| compound | symmetry | system | functional | cell volume per atom [Å³/atom] |
|---|---|---|---|---|
| HfZr2N3 | P-3m1 | - | DFT-r2SCAN | 11.9 |
| MgZnBi₄O₁₂ | Pm | +1.6% equibiaxial strain in (001) | PET-OMat-S+D3(BJ) (machine-learned potential) | 13.9 |